Relaxed structures from a DFT study of Mg at the Σ11 (113)[1-10] symmetric tilt grain boundary in bcc Mo

They can include metastable forms and reference structures, such as a clean host or a free molecule. Learned potentials proposed many of the starting structures, and made any amorphous part.

A periodic cell (MgMo167), relaxed in r2SCAN with the first 24 atoms held:
168
Lattice="6.6838 7.3892 0 -6.6838 7.3892 0 0 0 27.1508" pbc="T T T"
Mo -1.114 4.393 0.204
Mo 3.342 4.393 0.204
Mo -5.57 7.175 0.159
Mo -1.114 7.175 0.159
Mo 3.342 7.175 0.159
Mo 1.114 11.782 0.204
Mo -1.114 1.754 0.411
Mo -3.342 9.143 0.411
Mo 1.114 9.143 0.411
Mo -3.342 6.43 1.465
Mo 1.114 6.43 1.465
Mo 5.57 6.43 1.465
Mo -3.342 3.718 1.669
Mo 1.114 3.717 1.669
Mo -1.114 11.107 1.669
Mo -5.57 8.432 25.178
Mo -1.114 8.432 25.178
Mo 3.342 8.432 25.178
Mo 1.114 3.627 25.896
Mo -1.114 11.016 25.896
Mo 3.342 11.016 25.896
Mo -3.342 6.364 26.037
Mo 1.114 6.364 26.037
Mo 5.57 6.364 26.037
Mo -5.57 8.52 2.285
Mo -1.114 8.52 2.284
Mo 3.342 8.519 2.285
Mo -1.115 5.72 2.752
Mo 3.341 5.72 2.751
Mo 1.114 13.109 2.752
Mo -1.115 3.078 3.085
Mo -3.343 10.467 3.086
Mo 1.113 10.467 3.086
Mo -3.342 7.796 3.657
Mo 1.114 7.796 3.657
Mo 5.57 7.796 3.658
Mo -3.343 5.05 4.146
Mo 1.113 5.05 4.146
Mo -1.114 12.439 4.145
Mo 1.115 2.41 4.572
Mo -1.113 9.799 4.573
Mo 3.343 9.8 4.572
Mo -5.57 7.094 5.072
Mo -1.114 7.095 5.07
Mo 3.342 7.094 5.072
Mo -1.114 4.408 5.549
Mo 3.342 4.408 5.547
Mo 1.114 11.797 5.548
Mo -1.113 1.743 5.992
Mo -3.342 9.132 5.996
Mo 1.115 9.131 5.995
Mo -3.341 6.435 6.483
Mo 1.116 6.435 6.483
Mo 5.571 6.433 6.48
Mo -3.341 3.743 6.968
Mo 1.115 3.743 6.969
Mo -1.113 11.133 6.966
Mo -5.57 8.45 7.444
Mo -1.113 8.447 7.447
Mo 3.344 8.45 7.445
Mo -1.112 5.75 7.926
Mo 3.343 5.746 7.928
Mo 1.115 13.135 7.928
Mo -1.112 3.084 8.388
Mo -3.338 10.469 8.385
Mo 1.114 10.468 8.386
Mo -3.338 7.792 8.842
Mo 1.112 7.793 8.843
Mo 5.571 7.794 8.838
Mo -3.344 5.073 9.354
Mo 1.118 5.074 9.354
Mo -1.113 12.465 9.355
Mo 1.123 2.445 9.803
Mo -1.113 9.834 9.798
Mo 3.337 9.835 9.801
Mo -5.559 7.081 10.246
Mo 3.334 7.081 10.246
Mo -1.113 7.067 10.26
Mo -1.112 4.399 10.857
Mo 3.352 4.411 10.887
Mo 1.108 11.799 10.886
Mo -1.112 1.747 11.176
Mo -3.335 9.16 11.177
Mo 1.112 9.16 11.178
Mo -3.37 6.357 11.595
Mo 1.144 6.356 11.596
Mo 5.572 6.351 11.583
Mo -3.335 3.747 12.309
Mo 1.109 3.746 12.309
Mo -1.113 11.154 12.323
Mo -5.569 8.405 12.454
Mo -1.113 8.438 12.463
Mo 3.345 8.406 12.454
Mo 5.572 7.574 13.735
Mo -3.367 7.654 13.746
Mo 1.144 7.655 13.746
Mo -1.114 2.836 13.765
Mg -1.111 5.633 13.758
Mo -3.338 10.396 13.769
Mo 1.112 10.396 13.769
Mo 3.313 5.611 13.938
Mo 1.143 13 13.934
Mo -5.569 8.371 15.045
Mo 3.348 8.372 15.045
Mo -1.11 8.385 15.053
Mo -3.322 3.687 15.231
Mo 1.098 3.689 15.231
Mo -1.112 11.082 15.235
Mo -3.359 6.299 15.899
Mo 1.134 6.298 15.898
Mo 5.572 6.289 15.889
Mo -1.111 1.672 16.342
Mo -3.339 9.092 16.34
Mo 1.116 9.092 16.34
Mo -1.112 4.333 16.671
Mo 3.35 4.332 16.656
Mo 1.111 11.722 16.656
Mo -5.556 7.002 17.239
Mo -1.112 6.997 17.249
Mo 3.331 7.002 17.239
Mo 1.119 2.362 17.722
Mo -1.111 9.749 17.732
Mo 3.341 9.751 17.723
Mo -3.343 4.996 18.161
Mo 1.117 4.997 18.162
Mo -1.113 12.391 18.154
Mo -3.341 7.708 18.668
Mo 1.117 7.709 18.669
Mo 5.571 7.707 18.668
Mo -1.112 3.001 19.131
Mo -3.339 10.388 19.135
Mo 1.114 10.389 19.135
Mo -1.112 5.665 19.587
Mo 3.343 5.662 19.58
Mo 1.115 13.051 19.58
Mo -5.572 8.359 20.064
Mo -1.113 8.359 20.067
Mo 3.346 8.36 20.063
Mo 1.115 3.659 20.551
Mo -1.113 11.049 20.553
Mo 3.344 11.048 20.552
Mo -3.343 6.343 21.031
Mo 1.116 6.343 21.031
Mo 5.571 6.341 21.031
Mo -1.112 1.656 21.522
Mo -3.341 9.045 21.52
Mo 1.116 9.045 21.52
Mo -1.113 4.318 21.971
Mo 3.342 4.319 21.972
Mo 1.114 11.708 21.972
Mo -5.569 6.993 22.429
Mo -1.113 6.993 22.432
Mo 3.343 6.994 22.429
Mo 1.115 2.321 22.939
Mo -1.113 9.711 22.94
Mo 3.343 9.71 22.939
Mo -3.343 4.945 23.387
Mo 1.115 4.946 23.387
Mo -1.115 12.336 23.387
Mo -3.342 7.703 23.834
Mo 1.114 7.703 23.834
Mo 5.57 7.703 23.834
Mo -1.114 2.982 24.475
Mo -3.342 10.37 24.474
Mo 1.113 10.371 24.475
Mo -1.113 5.626 24.767
Mo 3.343 5.626 24.768
Mo 1.115 13.015 24.768

A periodic cell (MgMo167), relaxed in r2SCAN with the first 24 atoms held:
168
Lattice="6.6838 7.3892 0 -6.6838 7.3892 0 0 0 27.1508" pbc="T T T"
Mo -1.114 4.393 0.204
Mo 3.342 4.393 0.204
Mo -5.57 7.175 0.159
Mo -1.114 7.175 0.159
Mo 3.342 7.175 0.159
Mo 1.114 11.782 0.204
Mo -1.114 1.754 0.411
Mo -3.342 9.143 0.411
Mo 1.114 9.143 0.411
Mo -3.342 6.43 1.465
Mo 1.114 6.43 1.465
Mo 5.57 6.43 1.465
Mo -3.342 3.718 1.669
Mo 1.114 3.717 1.669
Mo -1.114 11.107 1.669
Mo -5.57 8.432 25.178
Mo -1.114 8.432 25.178
Mo 3.342 8.432 25.178
Mo 1.114 3.627 25.896
Mo -1.114 11.016 25.896
Mo 3.342 11.016 25.896
Mo -3.342 6.364 26.037
Mo 1.114 6.364 26.037
Mo 5.57 6.364 26.037
Mo -5.57 8.509 2.289
Mo -1.114 8.509 2.288
Mo 3.342 8.51 2.288
Mo -1.114 5.708 2.751
Mo 3.342 5.708 2.751
Mo 1.113 13.098 2.751
Mo -1.115 3.062 3.086
Mo -3.343 10.451 3.085
Mo 1.113 10.451 3.085
Mo -3.342 7.776 3.661
Mo 1.114 7.776 3.661
Mo 5.57 7.776 3.661
Mo -3.342 5.03 4.144
Mo 1.115 5.029 4.144
Mo -1.114 12.419 4.145
Mo 1.115 2.388 4.57
Mo -1.113 9.777 4.569
Mo 3.342 9.777 4.57
Mo -5.569 7.068 5.073
Mo -1.113 7.067 5.072
Mo 3.343 7.067 5.073
Mo -1.114 4.38 5.545
Mo 3.342 4.379 5.544
Mo 1.113 11.769 5.545
Mo -1.114 1.707 6.003
Mo -3.342 9.097 6.002
Mo 1.114 9.097 6.001
Mo -3.341 6.398 6.484
Mo 1.116 6.399 6.485
Mo 5.571 6.398 6.485
Mo -3.341 3.706 6.964
Mo 1.115 3.707 6.964
Mo -1.114 11.094 6.966
Mo -5.57 8.404 7.443
Mo -1.114 8.405 7.439
Mo 3.343 8.405 7.443
Mo -1.113 5.706 7.927
Mo 3.344 5.705 7.929
Mo 1.115 13.094 7.929
Mo -1.112 3.035 8.385
Mo -3.34 10.422 8.385
Mo 1.116 10.422 8.385
Mo -3.342 7.734 8.857
Mo 1.117 7.734 8.857
Mo 5.571 7.732 8.86
Mo -3.342 5.028 9.354
Mo 1.116 5.028 9.355
Mo -1.113 12.416 9.356
Mo 1.116 2.382 9.787
Mo -1.112 9.765 9.788
Mo 3.344 9.771 9.786
Mo -5.572 7.03 10.271
Mo -1.112 7.03 10.263
Mo 3.348 7.03 10.27
Mo 3.349 4.345 10.843
Mo -1.111 4.354 10.833
Mo 1.111 11.735 10.842
Mo -1.112 1.714 11.185
Mo -3.34 9.088 11.179
Mo 1.117 9.088 11.18
Mo -3.346 6.297 11.644
Mo 1.121 6.297 11.643
Mo 5.571 6.294 11.653
Mo -3.345 3.701 12.244
Mo 1.12 3.701 12.246
Mo -1.112 11.086 12.252
Mo -5.566 8.384 12.477
Mo -1.112 8.371 12.479
Mo 3.343 8.384 12.477
Mo -1.115 5.656 13.397
Mo 3.357 5.657 13.466
Mo 1.1 13.045 13.466
Mo -1.114 3.023 13.737
Mo -3.334 10.391 13.728
Mo 1.108 10.391 13.728
Mo -3.348 7.61 13.787
Mo 1.125 7.609 13.786
Mo 5.573 7.633 13.774
Mo 1.205 3.724 15.136
Mo -5.561 8.384 15.065
Mo -1.111 8.377 15.062
Mo 3.336 8.384 15.065
Mo 3.252 11.114 15.135
Mo -1.112 11.123 15.184
Mo -3.342 6.31 15.92
Mo 1.117 6.309 15.921
Mo 5.571 6.318 15.895
Mo -1.115 1.692 16.32
Mo -3.339 9.127 16.327
Mo 1.113 9.126 16.327
Mg -1.113 4.451 16.486
Mo 3.352 4.372 16.613
Mo 1.106 11.761 16.613
Mo -5.566 7.044 17.257
Mo 3.341 7.044 17.258
Mo -1.112 7.102 17.301
Mo 1.098 2.427 17.704
Mo -1.112 9.799 17.709
Mo 3.362 9.816 17.705
Mo -3.358 5.048 18.172
Mo 1.13 5.048 18.172
Mo -1.114 12.433 18.152
Mo 5.572 7.739 18.665
Mo -3.346 7.759 18.677
Mo 1.121 7.758 18.676
Mo -1.113 3.031 19.138
Mo -3.341 10.421 19.123
Mo 1.116 10.422 19.124
Mo -1.113 5.684 19.569
Mo 3.339 5.694 19.571
Mo 1.118 13.082 19.571
Mo -5.567 8.393 20.06
Mo -1.113 8.403 20.084
Mo 3.34 8.393 20.06
Mo -1.113 11.08 20.539
Mo 1.117 3.69 20.554
Mo 3.341 11.079 20.554
Mo -3.341 6.375 21.035
Mo 1.114 6.375 21.035
Mo 5.571 6.378 21.035
Mo -1.113 1.683 21.507
Mo -3.341 9.073 21.521
Mo 1.115 9.073 21.521
Mo -1.114 4.346 21.974
Mo 3.34 4.342 21.963
Mo 1.117 11.731 21.964
Mo -5.573 7.017 22.42
Mo -1.114 7.011 22.424
Mo 3.347 7.016 22.42
Mo 1.113 2.341 22.936
Mo -1.113 9.735 22.944
Mo 3.345 9.73 22.936
Mo -3.343 4.965 23.384
Mo 1.115 4.966 23.384
Mo -1.114 12.351 23.381
Mo -3.342 7.72 23.837
Mo 1.115 7.72 23.837
Mo 5.57 7.722 23.845
Mo -1.114 2.993 24.462
Mo -3.342 10.384 24.472
Mo 1.114 10.384 24.473
Mo -1.113 5.636 24.771
Mo 3.343 5.634 24.765
Mo 1.114 13.023 24.765

A periodic cell (MgMo167), relaxed in r2SCAN with the first 24 atoms held:
168
Lattice="6.6838 7.3892 0 -6.6838 7.3892 0 0 0 27.1508" pbc="T T T"
Mo -1.114 4.393 0.204
Mo 3.342 4.393 0.204
Mo -5.57 7.175 0.159
Mo -1.114 7.175 0.159
Mo 3.342 7.175 0.159
Mo 1.114 11.782 0.204
Mo -1.114 1.754 0.411
Mo -3.342 9.143 0.411
Mo 1.114 9.143 0.411
Mo -3.342 6.43 1.465
Mo 1.114 6.43 1.465
Mo 5.57 6.43 1.465
Mo -3.342 3.718 1.669
Mo 1.114 3.717 1.669
Mo -1.114 11.107 1.669
Mo -5.57 8.432 25.178
Mo -1.114 8.432 25.178
Mo 3.342 8.432 25.178
Mo 1.114 3.627 25.896
Mo -1.114 11.016 25.896
Mo 3.342 11.016 25.896
Mo -3.342 6.364 26.037
Mo 1.114 6.364 26.037
Mo 5.57 6.364 26.037
Mo -5.568 8.524 2.287
Mo -1.114 8.523 2.287
Mo 3.341 8.524 2.287
Mo -1.114 5.727 2.748
Mo 3.342 5.726 2.753
Mo 1.113 13.115 2.753
Mo -1.115 3.083 3.096
Mo -3.342 10.475 3.088
Mo 1.113 10.475 3.088
Mo 5.57 7.807 3.649
Mo -3.342 7.806 3.656
Mo 1.115 7.806 3.656
Mo -3.343 5.063 4.147
Mo 1.115 5.062 4.148
Mo -1.114 12.448 4.151
Mo 1.113 2.422 4.577
Mo -1.114 9.815 4.57
Mo 3.345 9.812 4.577
Mo -5.574 7.109 5.08
Mo -1.113 7.104 5.077
Mo 3.347 7.109 5.08
Mo -1.114 4.426 5.544
Mo 3.339 4.422 5.554
Mo 1.116 11.811 5.554
Mo -1.114 1.757 6.009
Mo -3.342 9.147 5.996
Mo 1.115 9.147 5.996
Mo -3.341 6.455 6.478
Mo 1.116 6.455 6.478
Mo 5.571 6.458 6.479
Mo -3.343 3.761 6.964
Mo 1.117 3.761 6.964
Mo -1.113 11.151 6.978
Mo -1.113 8.477 7.426
Mo -5.568 8.468 7.452
Mo 3.34 8.467 7.451
Mo -1.113 5.755 7.937
Mo 3.34 5.764 7.937
Mo 1.118 13.153 7.937
Mo -1.112 3.097 8.382
Mo -3.341 10.487 8.396
Mo 1.116 10.488 8.396
Mo -3.347 7.823 8.838
Mo 1.122 7.823 8.838
Mo 5.572 7.804 8.85
Mo -3.355 5.108 9.339
Mo 1.129 5.108 9.339
Mo -1.114 12.492 9.359
Mo 1.095 2.486 9.817
Mo -1.112 9.856 9.81
Mo 3.364 9.874 9.816
Mo -5.566 7.1 10.248
Mo 3.341 7.101 10.248
Mo -1.113 7.158 10.204
Mo 3.353 4.422 10.903
Mo 1.108 11.81 10.904
Mg -1.113 4.501 11.035
Mo -1.114 1.737 11.198
Mo -3.338 9.172 11.188
Mo 1.113 9.172 11.188
Mo -3.342 6.352 11.584
Mo 1.118 6.351 11.584
Mo 5.572 6.358 11.609
Mo -1.112 11.161 12.334
Mo 1.207 3.763 12.384
Mo 3.252 11.152 12.384
Mo -5.561 8.413 12.451
Mo -1.112 8.405 12.452
Mo 3.335 8.412 12.45
Mo -3.347 7.617 13.72
Mo 1.125 7.616 13.721
Mo 5.573 7.633 13.734
Mo -1.113 3.021 13.78
Mo -3.334 10.394 13.787
Mo 1.11 10.394 13.787
Mo -1.114 5.651 14.131
Mo 3.357 5.654 14.068
Mo 1.102 13.043 14.068
Mo -1.11 8.343 15.037
Mo -5.565 8.354 15.037
Mo 3.345 8.354 15.037
Mo 1.12 3.668 15.271
Mo -1.112 11.055 15.263
Mo 3.34 11.058 15.272
Mo -3.343 6.261 15.857
Mo 1.121 6.261 15.858
Mo 5.573 6.258 15.852
Mo -1.111 1.674 16.332
Mo -3.339 9.05 16.337
Mo 1.118 9.05 16.337
Mo -1.11 4.31 16.685
Mo 3.35 4.303 16.676
Mo 1.112 11.692 16.677
Mo -5.571 6.982 17.239
Mo -1.111 6.984 17.246
Mo 3.348 6.982 17.238
Mo 1.118 2.333 17.731
Mo -1.111 9.717 17.731
Mo 3.346 9.722 17.732
Mo -3.341 4.978 18.16
Mo 1.116 4.978 18.16
Mo -1.112 12.366 18.159
Mo -3.341 7.679 18.657
Mo 1.117 7.678 18.657
Mo 5.572 7.678 18.654
Mo -1.111 2.978 19.134
Mo -3.339 10.366 19.134
Mo 1.116 10.366 19.134
Mo -1.112 5.644 19.583
Mo 3.344 5.643 19.581
Mo 1.115 13.033 19.581
Mo -5.569 8.34 20.069
Mo -1.112 8.341 20.072
Mo 3.344 8.34 20.069
Mo 1.116 3.643 20.554
Mo -1.112 11.031 20.552
Mo 3.343 11.032 20.554
Mo -3.341 6.326 21.031
Mo 1.116 6.327 21.03
Mo 5.571 6.327 21.03
Mo -1.112 1.639 21.514
Mo -3.34 9.029 21.515
Mo 1.116 9.029 21.516
Mo -1.113 4.307 21.974
Mo 3.343 4.306 21.974
Mo 1.114 11.695 21.974
Mo -5.569 6.982 22.429
Mo -1.113 6.981 22.43
Mo 3.343 6.982 22.43
Mo 1.115 2.312 22.941
Mo -1.113 9.702 22.941
Mo 3.344 9.702 22.941
Mo -3.343 4.938 23.387
Mo 1.115 4.938 23.387
Mo -1.114 12.327 23.387
Mo -3.342 7.695 23.833
Mo 1.115 7.696 23.833
Mo 5.57 7.695 23.833
Mo -1.115 2.975 24.472
Mo -3.342 10.364 24.473
Mo 1.114 10.364 24.473
Mo -1.113 5.622 24.769
Mo 3.343 5.622 24.768
Mo 1.115 13.01 24.769

A periodic cell (MgMo167), relaxed in r2SCAN with the first 24 atoms held:
168
Lattice="6.6838 7.3892 0 -6.6838 7.3892 0 0 0 27.1508" pbc="T T T"
Mo -1.114 4.393 0.204
Mo 3.342 4.393 0.204
Mo -5.57 7.175 0.159
Mo -1.114 7.175 0.159
Mo 3.342 7.175 0.159
Mo 1.114 11.782 0.204
Mo -1.114 1.754 0.411
Mo -3.342 9.143 0.411
Mo 1.114 9.143 0.411
Mo -3.342 6.43 1.465
Mo 1.114 6.43 1.465
Mo 5.57 6.43 1.465
Mo -3.342 3.718 1.669
Mo 1.114 3.717 1.669
Mo -1.114 11.107 1.669
Mo -5.57 8.432 25.178
Mo -1.114 8.432 25.178
Mo 3.342 8.432 25.178
Mo 1.114 3.627 25.896
Mo -1.114 11.016 25.896
Mo 3.342 11.016 25.896
Mo -3.342 6.364 26.037
Mo 1.114 6.364 26.037
Mo 5.57 6.364 26.037
Mo -5.57 8.516 2.287
Mo -1.114 8.517 2.286
Mo 3.341 8.517 2.285
Mo -1.114 5.717 2.752
Mo 3.341 5.717 2.752
Mo 1.114 13.107 2.752
Mo -1.114 3.073 3.086
Mo -3.343 10.462 3.086
Mo 1.113 10.462 3.086
Mo -3.341 7.789 3.659
Mo 1.114 7.789 3.66
Mo 5.57 7.789 3.659
Mo -3.341 5.045 4.146
Mo 1.114 5.044 4.149
Mo -1.114 12.434 4.146
Mo 1.115 2.405 4.57
Mo -1.113 9.794 4.571
Mo 3.343 9.793 4.57
Mo -5.569 7.088 5.074
Mo -1.113 7.088 5.073
Mo 3.343 7.087 5.073
Mo -1.113 4.401 5.548
Mo 3.342 4.401 5.548
Mo 1.114 11.791 5.545
Mo -1.113 1.732 6.002
Mo -3.341 9.122 6.002
Mo 1.115 9.12 6.001
Mo -3.339 6.424 6.486
Mo 1.116 6.423 6.488
Mo 5.571 6.425 6.486
Mo -3.339 3.734 6.964
Mo 1.115 3.732 6.971
Mo -1.114 11.123 6.964
Mo -5.569 8.435 7.445
Mo -1.111 8.434 7.444
Mo 3.342 8.434 7.444
Mo -1.11 5.737 7.932
Mo 3.343 5.737 7.931
Mo 1.117 13.127 7.929
Mo -1.109 3.068 8.387
Mo -3.34 10.457 8.387
Mo 1.117 10.463 8.376
Mo -3.34 7.771 8.856
Mo 1.116 7.768 8.859
Mo 5.572 7.771 8.856
Mo -3.338 5.064 9.358
Mo 1.116 5.062 9.375
Mo -1.114 12.453 9.358
Mo 1.117 2.417 9.797
Mo -1.113 9.814 9.786
Mo 3.348 9.814 9.786
Mo -5.567 7.074 10.269
Mo -1.104 7.069 10.268
Mo 3.338 7.069 10.268
Mo 1.118 11.794 10.846
Mo -1.105 4.393 10.851
Mo 3.34 4.393 10.851
Mo -1.114 1.742 11.187
Mo -3.334 9.131 11.188
Mo 1.118 9.16 11.154
Mo -3.331 6.341 11.633
Mo 5.566 6.34 11.633
Mo 1.116 6.345 11.673
Mo 1.117 3.744 12.274
Mo -3.336 3.753 12.262
Mo -1.114 11.142 12.261
Mo -5.566 8.417 12.483
Mo -1.107 8.435 12.472
Mo 3.343 8.434 12.473
Mo -1.142 5.664 13.507
Mo 3.373 5.666 13.501
Mo 1.117 13.058 13.537
Mo -1.123 3.017 13.734
Mo 1.118 7.778 13.706
Mo -3.328 10.409 13.733
Mo 1.117 10.439 13.725
Mo -3.325 7.625 13.773
Mo 5.562 7.622 13.773
Mo -5.566 8.37 15.066
Mo -1.102 8.392 15.08
Mo 3.338 8.391 15.081
Mo 1.116 3.575 15.2
Mo -3.342 3.74 15.195
Mo -1.108 11.131 15.194
Mg 1.116 6.228 15.767
Mo -3.325 6.308 15.899
Mo 5.559 6.309 15.901
Mo -1.128 1.715 16.333
Mo -3.322 9.105 16.333
Mo 1.116 9.118 16.336
Mo -1.084 4.36 16.628
Mo 3.318 4.359 16.628
Mo 1.117 11.761 16.615
Mo -5.567 7.032 17.267
Mo -1.125 7.027 17.283
Mo 3.358 7.027 17.283
Mo 1.117 2.364 17.728
Mo -1.109 9.793 17.718
Mo 3.345 9.793 17.718
Mo -3.344 5.012 18.149
Mo -1.108 12.401 18.148
Mo 1.115 4.994 18.184
Mo 1.116 7.711 18.637
Mo -3.322 7.724 18.663
Mo 5.555 7.723 18.664
Mo -1.121 3.01 19.127
Mo -3.33 10.4 19.127
Mo 1.117 10.411 19.134
Mo -1.113 5.678 19.58
Mo 3.343 5.678 19.579
Mo 1.116 13.07 19.567
Mo -5.568 8.384 20.074
Mo -1.108 8.381 20.073
Mo 3.339 8.38 20.074
Mo 1.116 3.673 20.546
Mo -1.11 11.064 20.549
Mo 3.341 11.064 20.55
Mo -3.336 6.355 21.028
Mo 1.115 6.361 21.033
Mo 5.567 6.355 21.028
Mo -1.11 1.667 21.51
Mo -3.342 9.056 21.509
Mo 1.116 9.052 21.505
Mo -1.111 4.329 21.965
Mo 3.34 4.329 21.965
Mo 1.115 11.721 21.971
Mo -5.569 7.001 22.426
Mo -1.114 7.005 22.426
Mo 3.344 7.005 22.426
Mo 1.115 2.332 22.949
Mo -1.112 9.721 22.941
Mo 3.343 9.721 22.942
Mo -3.343 4.954 23.384
Mo 1.114 4.955 23.378
Mo -1.113 12.344 23.383
Mo -3.341 7.709 23.835
Mo 1.114 7.711 23.837
Mo 5.569 7.709 23.835
Mo -1.115 2.987 24.467
Mo -3.342 10.376 24.467
Mo 1.114 10.375 24.468
Mo -1.113 5.628 24.767
Mo 3.343 5.628 24.767
Mo 1.114 13.018 24.768

A periodic cell (MgMo167), relaxed in r2SCAN with the first 24 atoms held:
168
Lattice="6.6838 7.3892 0 -6.6838 7.3892 0 0 0 27.1508" pbc="T T T"
Mo -1.114 4.393 0.204
Mo 3.342 4.393 0.204
Mo -5.57 7.175 0.159
Mo -1.114 7.175 0.159
Mo 3.342 7.175 0.159
Mo 1.114 11.782 0.204
Mo -1.114 1.754 0.411
Mo -3.342 9.143 0.411
Mo 1.114 9.143 0.411
Mo -3.342 6.43 1.465
Mo 1.114 6.43 1.465
Mo 5.57 6.43 1.465
Mo -3.342 3.718 1.669
Mo 1.114 3.717 1.669
Mo -1.114 11.107 1.669
Mo -5.57 8.432 25.178
Mo -1.114 8.432 25.178
Mo 3.342 8.432 25.178
Mo 1.114 3.627 25.896
Mo -1.114 11.016 25.896
Mo 3.342 11.016 25.896
Mo -3.342 6.364 26.037
Mo 1.114 6.364 26.037
Mo 5.57 6.364 26.037
Mo -5.57 8.519 2.291
Mo -1.114 8.521 2.288
Mo 3.342 8.522 2.287
Mo 1.113 13.114 2.745
Mo -1.114 5.722 2.752
Mo 3.34 5.722 2.752
Mo -1.115 3.08 3.088
Mo -3.343 10.469 3.088
Mo 1.113 10.47 3.093
Mo -3.342 7.797 3.66
Mo 1.114 7.8 3.656
Mo 5.57 7.797 3.66
Mo -3.342 5.053 4.15
Mo -1.116 12.443 4.15
Mo 1.113 5.052 4.153
Mo 1.115 2.416 4.571
Mo -1.115 9.803 4.574
Mo 3.345 9.803 4.573
Mo -5.57 7.098 5.086
Mo -1.113 7.099 5.076
Mo 3.341 7.099 5.075
Mo 1.114 11.804 5.539
Mo -1.113 4.414 5.552
Mo 3.341 4.414 5.552
Mo -1.115 1.749 6.002
Mo -3.341 9.138 6.001
Mo 1.115 9.135 6.002
Mo -3.342 6.443 6.49
Mo 1.116 6.447 6.482
Mo 5.573 6.443 6.491
Mo 1.115 3.742 6.987
Mo -3.345 3.753 6.976
Mo -1.109 11.142 6.975
Mo -5.568 8.466 7.434
Mo -1.116 8.456 7.449
Mo 3.346 8.456 7.449
Mo -1.11 5.754 7.935
Mo 3.341 5.754 7.934
Mo 1.116 13.152 7.951
Mo -1.107 3.09 8.387
Mo -3.344 10.48 8.388
Mo 1.116 10.487 8.382
Mo -3.34 7.804 8.847
Mo 5.571 7.804 8.847
Mo 1.115 7.8 8.852
Mo -3.324 5.081 9.364
Mo 1.116 5.09 9.351
Mo -1.13 12.471 9.364
Mo -1.115 9.846 9.804
Mo 3.348 9.846 9.804
Mo 1.117 2.431 9.864
Mo -5.568 7.068 10.201
Mo -1.101 7.085 10.253
Mo 3.333 7.086 10.252
Mo -1.117 4.432 10.883
Mo 3.35 4.434 10.882
Mo 1.117 11.813 10.892
Mo -1.166 1.779 11.181
Mo -3.286 9.168 11.18
Mo 1.116 9.18 11.183
Mo -3.339 6.373 11.599
Mo 1.116 6.36 11.617
Mo 5.572 6.373 11.599
Mo -3.343 3.79 12.316
Mo 1.117 3.865 12.293
Mo -1.109 11.18 12.315
Mo -1.091 8.438 12.461
Mo 3.323 8.437 12.46
Mg -5.567 8.481 12.456
Mo 1.118 7.646 13.743
Mo -1.111 3.01 13.758
Mo -3.317 7.59 13.758
Mo 5.553 7.591 13.759
Mo -3.341 10.398 13.757
Mo 1.115 10.42 13.776
Mo 1.115 13.065 13.867
Mo -1.108 5.664 13.968
Mo 3.337 5.663 13.97
Mo -1.119 8.376 15.046
Mo 3.356 8.377 15.045
Mo -5.565 8.362 15.057
Mo -3.339 3.703 15.232
Mo 1.116 3.687 15.23
Mo -1.112 11.093 15.231
Mo -3.33 6.276 15.876
Mo 1.116 6.286 15.861
Mo 5.562 6.277 15.876
Mo -1.106 1.692 16.33
Mo -3.344 9.08 16.328
Mo 1.117 9.084 16.332
Mo -1.105 4.329 16.657
Mo 3.338 4.329 16.656
Mo 1.116 11.728 16.659
Mo -5.567 7.003 17.229
Mo -1.109 7.001 17.238
Mo 3.341 7.002 17.238
Mo 1.117 2.358 17.725
Mo -1.113 9.748 17.722
Mo 3.347 9.749 17.722
Mo 1.115 4.995 18.145
Mo -3.343 4.995 18.153
Mo -1.111 12.384 18.153
Mo -3.338 7.701 18.657
Mo 1.116 7.706 18.657
Mo 5.57 7.701 18.658
Mo -1.111 2.996 19.13
Mo -3.341 10.385 19.129
Mo 1.116 10.386 19.132
Mo -1.111 5.66 19.575
Mo 3.342 5.66 19.575
Mo 1.115 13.048 19.582
Mo -5.568 8.354 20.061
Mo -1.113 8.356 20.063
Mo 3.343 8.356 20.064
Mo 1.115 3.657 20.549
Mo -1.114 11.045 20.549
Mo 3.344 11.045 20.549
Mo -3.34 6.34 21.027
Mo 1.115 6.34 21.025
Mo 5.57 6.34 21.027
Mo -1.112 1.651 21.514
Mo -3.341 9.041 21.514
Mo 1.115 9.043 21.515
Mo -1.113 4.317 21.969
Mo 3.341 4.317 21.969
Mo 1.114 11.708 21.967
Mo -5.569 6.992 22.427
Mo -1.112 6.992 22.426
Mo 3.343 6.991 22.426
Mo 1.115 2.32 22.938
Mo -1.112 9.71 22.938
Mo 3.342 9.71 22.938
Mo -3.342 4.945 23.384
Mo 1.114 4.945 23.384
Mo -1.115 12.334 23.384
Mo -3.342 7.702 23.832
Mo 1.114 7.7 23.832
Mo 5.57 7.702 23.832
Mo -1.114 2.98 24.471
Mo -3.343 10.369 24.473
Mo 1.114 10.369 24.474
Mo -1.114 5.625 24.766
Mo 3.343 5.626 24.767
Mo 1.115 13.015 24.764
